DFT results

Task: estimate the PET-MAD, by classical dynamics result for W2MoAu2Si5 (Pmmn) (temperature: 800).
Answer: linear thermal expansivity α averaged over 300–800 K in MD with a foundation potential 11.6 10⁻⁶/K

Q: What does DFT-r2SCAN give for the (021) face of UZr3C4 (uranium zirconium carbide) (Cmmm) (remark: on (021), N next to U, H to C)?
A: The r2SCAN energy of NH3 fragments coadsorbed on neighboring sites is -0.87 eV.

Task: estimate the DFT-r2SCAN result for the (111) surface of CaPd2Ga2 (Fddd).
Answer: work function φ 3.15 eV

Q: What does DFT-r2SCAN give for the (111) surface of NiGaSn (Cmce) (no spin)?
A: The work function φ is 4.45 eV.